| Compound | Space group | Case | Method | Remark | Shortest Nb-N distance (among the unstrained crystal's neighbours, at the highest stress) [Å] | Longest Nb-N distance (among the unstrained crystal's neighbours, at the highest stress) [Å] |
|---|---|---|---|---|---|---|
| cubic niobium(III) nitride (NbN) | Fm-3m, no. 225 | stretched along [221], otherwise unconstrained | r²SCAN | in r2SCAN the structure is unstable, or nearly so, even before it's strained | 2.2 | 2.23 |